DFT-PBEsol predicts that MgHgZnSSe2 (Cc) has a CBM effective mass of 0.11 mₑ.
AM05 predicts that PbSn4SeTe4 (I4mm) has a mean atomic volume of 30.9 Å³/atom.
PET-OMat-S (machine-learned potential) predicts that IrAlCu2 (P4mm) has a G_Hill of 69.01 GPa, a Young's modulus E in the Hill approximation of 182.4 GPa, an elastic modulus C11 of 210.7 GPa, an elastic modulus C12 of 154.6 GPa, an elastic modulus C13 of 140.2 GPa and an elastic modulus C33 of 245.1 GPa.
hybrid DFT (HSE06) predicts that CuCd2GaSe4 (I-4) (under biaxial strain of -1.2% in the (110) plane) (remark: without LO-TO splitting) has a top zone-centre optical mode of 249 cm⁻¹.
N12 predicts that Sr2Pd (Fm-3m) has a mean atomic volume of 34.3 Å³/atom.
MACE-MPA-0 (machine-learned potential) predicts that W (Pm-3n) (under biaxial strain of +2.4% in the (110) plane) (remark: without LO-TO splitting) has a top zone-centre optical mode of 180 cm⁻¹.
TASK gives Cs2NaLiSe2 (P-4m2) a CBM effective mass of 0.64 mₑ.
hybrid DFT (HSE06) predicts that B4N2AsP (Pm) has an E_form of -0.15 eV/atom.
PET-OMat-S (machine-learned potential) gives BaSr (Fd-3m) a mean atomic volume of 58.3 Å³/atom.
r2SCAN+D3(BJ)-ATM gives BeZn3Te4 (P-4m2) ((100)-plane biaxial strain: +2.4%, cell clamped out of plane) a ⟨ε∞⟩ of 7.626 and an orientationally averaged refractive index in the long-wavelength limit of 2.761.
DFT (LDA) predicts that L12 MnPt3 (Pm-3m) (remark: without LO-TO splitting) has a top zone-centre optical mode of 212 cm⁻¹.
r2SCAN+SOC gives Ta2MoN3 (R32) (ε_[0001] = -1%, uniaxial) a mean atomic volume of 10.5 Å³/atom.
hybrid DFT (HSE06) predicts that K2Li2PtO4 (C2/m) (ε_[001] = +1%, uniaxial) has a lowest optical phonon frequency at Γ (imaginary shown as negative) of 85.51 cm⁻¹.
MACE-MPA-0 (machine-learned potential) gives HfNbRuZn (I4/mmm) (strained +1.12% in shear between [001] and [110]) (remark: doubtful: it relaxed to a cell whose proportions differ from the given one's by over 8%; without LO-TO splitting) a top zone-centre optical mode of 200 cm⁻¹.
r2SCAN+D3(BJ)-ATM gives Rb2GeF2Cl4 (I4/mmm) an ε(0) of 5.9.
PET-MAD-S 1.6 (machine-learned potential) gives HgZn7Se8 (P3m1) an E_form of -0.78 eV/atom.
rVV10 gives PNO (Cc) a calculated band-gap energy of 5.06 eV.
rVV10 predicts that HfPt2S6 (R-3) has an elastic modulus C33 of 34.06 GPa, an elastic modulus C44 of 12.27 GPa and a Voigt-Reuss-Hill Poisson ratio ν_VRH of 0.281.
DFT-PBEsol predicts that Y2ZnAl3 (P3m1) has an E_form of -0.51 eV/atom.
DFT (r2SCAN) predicts that Rb5NaC2O6F2 (Pm) (remark: doubtful) has a hole effective mass mh* harmonically averaged over directions of 5.844 mₑ.
DFT (r2SCAN) predicts that Ag5BrI4 (I4/mmm) (under biaxial strain of +1% in the (110) plane) (remark: without LO-TO splitting) has a top zone-centre optical mode of 114 cm⁻¹.
DFT (LDA) gives VTl2F4 (I4/mmm) ((001)-plane biaxial strain: +2.4%, cell clamped out of plane) a D(E) averaged from about 0.2 eV below to about 0.2 eV above EF of 0.435 states/eV per atom, a degree of spin polarisation around EF of 85.13 % and a highest spin moment of any atom of 2.861 Bohr magnetons.
DFT-PBEsol predicts that CaCu2AgZn2 (P-3m1) has a bulk modulus B0 of 71 GPa.
DFT (r2SCAN) gives AlB3P2As2 (P3m1) (under biaxial strain of +2% in the (0001) plane) a D(E) averaged from about 0.2 eV below to about 0.2 eV above EF of 0.066 states/eV per atom, an E(ε) − E(0) of 9.637 meV/atom and a mean in-plane stress (negative in compression) of 5.224 GPa.
DFT (LDA) predicts that YNi4Ga (Cmmm) has a D(E) averaged from about 0.2 eV below to about 0.2 eV above EF of 0.535 states/eV per atom.
DFT (r2SCAN) gives LaTi5Al4 (P4/mmm) an E_form of -0.18 eV/atom.
MACE-MPA-0+D3(BJ) (machine-learned potential) gives In3GaSe4 (R3m) (ε_[11-20] = +1.6%, uniaxial) an E(ε) − E(0) of 1.310 meV/atom and an axial stress under uniaxial loading (tensile positive) of 0.895 GPa.
DFT (LDA) predicts that IrPTe (P213) has an E_form of -0.57 eV/atom.
DFT (r2SCAN) predicts that ZnCdGa4O8 (F-43m) has an E_form of -1.95 eV/atom.
DFT (r2SCAN) predicts that Ge9C (R3m) (+1.6% uniaxial deformation along [0001], cell otherwise fixed) has an average nearest-neighbor distance of 2.323 Å, a minimum first-shell distance around Ge of 2.000 Å and a distance from Ge to its farthest first-shell neighbor of 2.489 Å.
PET-OMAD-S (machine-learned potential) gives MgNbGa2 (P4/mmm) (same cell size and shape as MgZrGa2) a lowest optical phonon frequency at Γ (imaginary shown as negative) of 127.4 cm⁻¹.
optPBE-vdW gives CaNi3B (P4mm) a mean atomic volume of 12.9 Å³/atom.